Calculated properties

wurtzite GaN (P63mc), F on N's site, in its lowest form at each charge by hybrid DFT (HSE06) (remark: not checked against measurements) -> relaxation volume in charge state 0 5.8 Å^3, formation energy sensitivity to equibiaxial tensile strain in the (001) plane for the defect with charge 0, ∂E_form/∂ε -51 meV/%, strain sensitivity of the defect formation energy under [100] uniaxial tensile stress, signed minimum over orientations (q = 0) -71 meV/%, strain derivative of the defect formation energy for uniaxial stress along [100] (tensile strain positive), charge state 0, maximum over defect orientations 65 meV/%
ZrSi2 (Cmcm), point defect Pt_Si, Si site, Wyckoff 4c, nearest neighbor Si, dNN = 2.39 Å by DFT (r2SCAN) -> relaxation volume in a 216-site supercell 6.6 Å^3, shortest defect–Si distance 2.33 angstrom, Bader charge of the Pt defect atom -2.03 e
diamond cubic Si (Fd-3m), interstitial vanadium (V, which isn't a vacancy), in its lowest form at each charge by DFT (r2SCAN) (remark: the spin is unsure) -> relaxation volume in charge state 0 4.0 Å^3, formation energy sensitivity to equibiaxial tensile strain in the (001) plane for the defect with charge 0, ∂E_form/∂ε -30 meV/%, strain derivative of the defect formation energy under uniaxial tension along [110], charge state 0 -14 meV/%
tetragonal GeO2, point defect Zn_Ge, ground-state configuration in each charge state by HSEsol (remark: not checked against measurements) -> trace of the relaxation volume tensor for q = -2, EF at the VBM 7.6 Å^3, relaxation volume for q = -2, EF at the CBM -9.1 Å^3, ∂E^f/∂ε_biax, (001) plane, tensile ε > 0, q = -2, EF = VBM -159 meV/%, slope of defect formation energy vs. tensile strain, uniaxial stress along [100], charge -2, Fermi level at the valence band edge -41 meV/%
4H-SiC, O_i–B_Si pair, ground-state configuration in each charge state by DD-r²SCAN (remark: not checked against measurements) -> relaxation volume in charge state 0 5.7 Å^3, formation energy sensitivity to equibiaxial tensile strain in the (001) plane for the defect with charge 0, ∂E_form/∂ε -142 meV/%, strain sensitivity of the defect formation energy under [100] uniaxial tensile stress, signed minimum over orientations (q = 0) -125 meV/%, strain derivative of the defect formation energy for uniaxial stress along [100] (tensile strain positive), charge state 0, maximum over defect orientations 81 meV/%
monoclinic HfO2 (P21/c), point defect B_Hf, ground-state configuration in each charge state by DD-r²SCAN (remark: not checked against measurements) -> relaxation volume in charge state 0 2.6 Å^3
InGaZnO4 (P2/m), O_i–H_i pair, ordered cation sublattice, most stable configuration taken separately for each charge state by DD-r²SCAN (remark: the pair may not be bound; not checked against measurements) -> trace of the relaxation volume tensor for q = +2, EF at the VBM 21.2 Å^3, relaxation volume for q = +2, EF at the CBM 28.6 Å^3
cubic diamond (C), point defect Na_C, ground-state configuration in each charge state by DD-r²SCAN (remark: the spin is unsure) -> trace of the relaxation volume tensor for q = +1, EF at the VBM 10.5 Å^3, relaxation volume for q = +1, EF at the CBM 11.3 Å^3, ∂E^f/∂ε_biax, (001) plane, tensile ε > 0, q = +1, EF = VBM -547 meV/%, slope of defect formation energy vs. tensile strain, uniaxial stress along [110], charge +1, Fermi level at the valence band edge -271 meV/%
zinc blende Si0.5Ge0.5, point defect Cd_Si, ordered phase of the alloy, minimum-energy defect configuration at each q by DFT (r2SCAN) (remark: the spin is unsure; not checked against measurements) -> relaxation volume in charge state 0 11.4 Å^3, formation energy sensitivity to equibiaxial tensile strain in the (001) plane for the defect with charge 0, ∂E_form/∂ε -78 meV/%, strain sensitivity of the defect formation energy under [110] uniaxial tensile stress, signed minimum over orientations (q = 0) -64 meV/%, strain derivative of the defect formation energy for uniaxial stress along [110] (tensile strain positive), charge state 0, maximum over defect orientations -11 meV/%
wurtzite AlN, point defect O_i, at the global minimum of its migration energy profile by DFT (r2SCAN) (remark: not checked against measurements) -> trace of the relaxation volume tensor for q = -2, EF at the VBM 11.0 Å^3, relaxation volume for q = -2, EF at the CBM -2.5 Å^3
GaAs (F-43m), N_As at the (111) intrinsic stacking fault, q = 0 by r²SCAN (VASP) -> ΔV_rel at a site remote from the fault plane -28.9 Å^3
α-Al2O3 (R-3c), H_i–V_Al pair, ground-state configuration in each charge state by DFT (r2SCAN) (remark: the spin is unsure; not checked against measurements) -> relaxation volume in charge state 0 2.5 Å^3
monoclinic ZrO2, point defect Sb_Zr, ground-state configuration in each charge state by DFT (r2SCAN) (remark: not checked against measurements) -> trace of the relaxation volume tensor for q = +1, EF at the VBM -0.5 Å^3, relaxation volume for q = +1, EF at the CBM -0.4 Å^3, ∂E^f/∂ε_biax, (001) plane, tensile ε > 0, q = +1, EF = VBM 118 meV/%, slope of defect formation energy vs. tensile strain, uniaxial stress along [100], charge +1, Fermi level at the valence band edge 38 meV/%
anatase TiO2 (I41/amd), point defect Y_Ti, ground-state configuration in each charge state by DFT (r2SCAN) (remark: not checked against measurements) -> trace of the relaxation volume tensor for q = -1, EF at the VBM 15.4 Å^3, relaxation volume for q = -1, EF at the CBM 16.0 Å^3, ∂E^f/∂ε_biax, (001) plane, tensile ε > 0, q = -1, EF = VBM -168 meV/%, slope of defect formation energy vs. tensile strain, uniaxial stress along [100], charge -1, Fermi level at the valence band edge -68 meV/%
Al3Ta (I4/mmm), Al on Ta's site, D022 structure by DFT (r2SCAN) -> relaxation volume in a 108-site supercell 3.6 Å^3, net atomic charge of antisite Al from Bader analysis 0.12 e
B1 MgO, point defect F_i, at the global minimum of its migration energy profile by DFT (PBEsol) (remark: not checked against measurements) -> trace of the relaxation volume tensor for q = -1, EF at the VBM 19.3 Å^3, relaxation volume for q = -1, EF at the CBM 9.5 Å^3
hcp Ru, point defect Mn_Ru by RPBE (remark: the same calculation in PBEsol missed its lab check) -> relaxation volume -1.5 Å^3, dE_f/dε for biaxial strain in the (001) plane, tension positive 45 meV/%, strain coefficient of the formation energy for uniaxial stress along [100], tension positive 17 meV/%
beta-Ga2O3 (C2/m), Zr on Ga's site next to a vacancy of Ga, in the lowest form on its migration path by DFT (r2SCAN) (remark: depends on the cell's size; a rival form or path lies close; not checked against measurements) -> trace of the relaxation volume tensor for q = -2, EF at the VBM 9.6 Å^3, relaxation volume for q = -2, EF at the CBM -4.9 Å^3
Si2N2O (Cmc21), Cr on Si's site, in its lowest form at each charge by DD-r²SCAN (remark: not checked against measurements) -> trace of the relaxation volume tensor for q = -1, EF at the VBM 10.9 Å^3, relaxation volume for q = -1, EF at the CBM 0.8 Å^3
β-Si3N4 (P63/m), interstitial Ti, in the lowest form on its migration path by DFT (PBEsol) (remark: not checked against measurements) -> trace of the relaxation volume tensor for q = +2, EF at the VBM 2.3 Å^3, relaxation volume for q = +2, EF at the CBM 6.6 Å^3
TaN (P-6m2), diffusion of interstitial He, at the highest-energy saddle point for 3D diffusion, He coordinated by 2 Ta and 3 N by DFT (r2SCAN) (remark: rough, from a coarse k-mesh) -> relaxation volume 7.9 Å^3
zinc blende InP (F-43m), H_i–V_P pair, ground-state configuration in each charge state by hybrid DFT (HSE06) -> trace of the relaxation volume tensor for q = +2, EF at the VBM 13.7 Å^3, relaxation volume for q = +2, EF at the CBM 42.1 Å^3, ∂E^f/∂ε_biax, (001) plane, tensile ε > 0, q = +2, EF = VBM -55 meV/%, strain derivative of the defect formation energy for uniaxial stress along [110] (tensile strain positive), charge state +2, EF at the VBM, minimum over defect orientations -32 meV/%, max. dE_f/dε over orientations (uniaxial stress ∥ [110], tensile ε > 0, q = +2, EF = E_VBM) -23 meV/%
Ti5Si3 (P63/mcm), Ti migration by the vacancy mechanism, self-diffusion by DFT (r2SCAN) -> relaxation volume Ω_rel of the lowest-energy state -5.7 Å^3, V_rel (saddle point) 1.6 Å^3
ordered Hf0.5Zr0.5O2 (Pc), C_O–Al_Zr pair, ordered phase of the alloy, minimum-energy defect configuration at each q by DD-r²SCAN (remark: the pair may not be bound; not checked against measurements) -> trace of the relaxation volume tensor for q = -3, EF at the VBM 7.6 Å^3, relaxation volume for q = -3, EF at the CBM 1.1 Å^3, ∂E^f/∂ε_biax, (001) plane, tensile ε > 0, q = -3, EF = VBM -70 meV/%, slope of defect formation energy vs. tensile strain, uniaxial stress along [100], charge -3, Fermi level at the valence band edge 47 meV/%
fluorite-type CoSi2, point defect Ta_Co by DFT (PBEsol) (remark: not checked against measurements) -> relaxation volume 12.5 Å^3, lowest (most negative or least positive) strain derivative of the formation energy among defect orientations, (001) biaxial tension -375 meV/%, biaxial strain coefficient of the defect formation energy ((001) plane, tensile positive), highest value over all orientations 10 meV/%, dE_f/dε for uniaxial stress ∥ [100] (ε > 0 in tension, min. over orientations) -117 meV/%, rate of change of the formation energy with uniaxial-stress tensile strain along [100], highest value over orientations 123 meV/%
MnP-type NiSi (Pnma), Ti on Ni's site by RPBE (remark: not checked against measurements) -> relaxation volume 9.3 Å^3, dE_f/dε for biaxial strain in the (001) plane, tension positive -54 meV/%, strain coefficient of the formation energy for uniaxial stress along [100], tension positive -32 meV/%
quartz (SiO2) (P3221), V_O–N_O pair, ground-state configuration in each charge state by DFT (r2SCAN) (remark: not checked against measurements) -> trace of the relaxation volume tensor for q = -1, EF at the VBM -1.3 Å^3, relaxation volume for q = -1, EF at the CBM -16.2 Å^3, ∂E^f/∂ε_biax, (001) plane, tensile ε > 0, q = -1, EF = VBM -10 meV/%, strain derivative of the defect formation energy for uniaxial stress along [100] (tensile strain positive), charge state -1, EF at the VBM, minimum over defect orientations -25 meV/%, max. dE_f/dε over orientations (uniaxial stress ∥ [100], tensile ε > 0, q = -1, EF = E_VBM) 24 meV/%
diamond-cubic Ge, point defect Li_i, ground-state configuration in each charge state by DD-r²SCAN -> trace of the relaxation volume tensor for q = +1, EF at the VBM 8.8 Å^3, relaxation volume for q = +1, EF at the CBM 16.6 Å^3, ∂E^f/∂ε_biax, (001) plane, tensile ε > 0, q = +1, EF = VBM -53 meV/%, slope of defect formation energy vs. tensile strain, uniaxial stress along [110], charge +1, Fermi level at the valence band edge -26 meV/%
wurtzite ZnO, V_Zn–N_O pair, ground-state configuration in each charge state by hybrid DFT (HSE06) (remark: not checked against measurements) -> trace of the relaxation volume tensor for q = +1, EF at the VBM 14.3 Å^3, relaxation volume for q = +1, EF at the CBM 16.9 Å^3, ∂E^f/∂ε_biax, (001) plane, tensile ε > 0, q = +1, EF = VBM -149 meV/%, strain derivative of the defect formation energy for uniaxial stress along [100] (tensile strain positive), charge state +1, EF at the VBM, minimum over defect orientations -60 meV/%, max. dE_f/dε over orientations (uniaxial stress ∥ [100], tensile ε > 0, q = +1, EF = E_VBM) -28 meV/%
hexagonal La2O3 (P-3m1), point defect F_O, ground-state configuration in each charge state by DFT (r2SCAN) (remark: not checked against measurements) -> trace of the relaxation volume tensor for q = +1, EF at the VBM 2.5 Å^3, relaxation volume for q = +1, EF at the CBM 2.8 Å^3, ∂E^f/∂ε_biax, (001) plane, tensile ε > 0, q = +1, EF = VBM -14 meV/%, slope of defect formation energy vs. tensile strain, uniaxial stress along [100], charge +1, Fermi level at the valence band edge -3 meV/%
copper dialuminide (I4/mcm, No. 140), off-center substitutional Cl at the Al site by DFT (r2SCAN) -> relaxation volume in a 192-site supercell 15.1 Å^3, shortest defect–Al distance 2.39 angstrom, off-centre displacement of the Cl defect atom from its site 1.30 angstrom
RuAl (Pm-3m), point defect P_i by DFT (r2SCAN) (remark: a host atom left its site as it relaxed) -> relaxation volume in a 216-site supercell 21.7 Å^3, shortest defect–Al distance 2.16 angstrom, Bader charge of the P defect atom -0.88 e